Computed values

According to r2SCAN+rVV10, BiZn2Mn2AlTe4 (space group R3m) has a magnetic moment of 0.00 μ_B/atom.
According to r2SCAN+rVV10, ArSe2 (space group P21) has a magnetic moment of 0.00 μ_B/atom.
At the r2SCAN+rVV10 level, AgSc2O2(PO4) (space group C2/c) shows a magnetic moment of 0.00 μ_B/atom.
According to DFT-r2SCAN, ZrFeP (space group Pnma) has a magnetic moment of 0.00 μ_B/atom.
At the DFT-r2SCAN level, ZrRu2O5 (space group Pmn2_1) shows a magnetic moment of 0.00 μ_B/atom.
At the r2SCAN+rVV10 level, Mg2SnS4 (space group I-4) shows a magnetic moment of 0.00 μ_B/atom.
According to DFT-r2SCAN, CoSi9 (space group R-3m) has a magnetic moment of 0.00 μ_B/atom.
According to r2SCAN+rVV10, Rb7Li5Cd3Mn2Fe2S14 (space group Cm) has a magnetic moment of 0.00 μ_B/atom.
At the r2SCAN+rVV10 level, Hg9(AsO4)4 (space group R3c) shows a magnetic moment of 0.00 μ_B/atom.
At the DFT-r2SCAN level, HfAgSn2 (space group P4/mmm) shows a magnetic moment of 0.00 μ_B/atom.
At the r2SCAN+U level, LaThMo2O7 (space group Imma) shows a magnetic moment of 0.45 μ_B/atom.
According to r2SCAN+rVV10, GeTeS (space group P-1) has a magnetic moment of 0.00 μ_B/atom.
According to DFT-r2SCAN, Ba3NiTe4 (space group P4/nmm) has a magnetic moment of 0.00 μ_B/atom.
At the r2SCAN+rVV10 level, V3AlBi (space group P2_1/m) shows a magnetic moment of 0.00 μ_B/atom.
According to r2SCAN+rVV10, GdBi3O6 (space group I-42m) (remark: the magnetic order is undecided) has a magnetic moment of 0.00 μ_B/atom.
According to DFT-r2SCAN, K2SiP2 (space group Ibam) has a magnetic moment of 0.00 μ_B/atom.